Simulation summary

amorphous InGaZnO4 of low density (5.24 g/cm³), O atom (bonded to 2 In and 2 Zn; 3.19 Å from the defect) at an O vacancy holding one H (charge -1; as H on metal; the missing O was bonded to 2 In and 2 Zn; nearest metals Zn at 2.1 Å, In at 2.2 Å, In at 2.3 Å, Zn at 2.3 Å and Ga at 3.4 Å) by LAK on r2SCAN geometries (remark: such values missed their lab check; a learned potential made the glass; it may ionize in a larger cell; metals trap two of the electrons, and in HSE06 such forms are almost never as stable as charge +1; the sign means little, as η is near 1) => quadrupole coupling C_Q of ¹⁷O 1.70 MHz